Simulation summary

amorphous InGaZnO4 with a low mass density of 4.75 g cm⁻³, O atom (of those within 4 Å) whose 1s level changes most at an O vacancy holding one H (charge +1)
functional: r2SCAN ΔSCF
remark: not checked against measurements; a learned potential made the glass; without the cell's charged background, about 0.2 eV higher per unit of positive charge; some sites include a lasting rearrangement of the glass
core-level O 1s binding-energy shift (relative to its element's mean in the defect-free film, mean over the 4 sites where it's bonded to 1 In, 1 Ga and 1 Zn): 0.04 eV
core-level O 1s binding-energy shift (relative to its element's mean in the defect-free film, mean over the 3 sites where it's bonded to 1 In and 3 Zn): 0.12 eV